Simulation summary

Within r2SCAN, an O dangling bond (backed by one Ge) with added H near the interface of GeO2 on Ge(111) (5.3 angstroms inside the GeO$_{2}$ (amorphous) from interface 2) (remark: one site in one model; shallow levels aren't counted; a lower structure may be missing) is found to have a stable charge q for E$_{V}$ ≤ E$_{F}$ ≤ E$_{C}$ of Ge of 0.00 e.